DFT results

Compound  Space group  Functional  Direct absorption onset at α = 1 μm⁻¹ [eV]  Calculated absorption onset energy minus bandgap [eV]  Direct absorption onset at α = 10 μm⁻¹ [eV]  Direct absorption coefficient at 589 nm [per μm]  Photovoltaic efficiency limit of a 0.5 μm film from direct optical transitions [%]
C₂₄H₃₄CoN₂O₁₀  P-1, triclinic  r²SCAN+rVV10 shifted to the HSE06 gap  5.03  0.81  7.13  0.00  0.0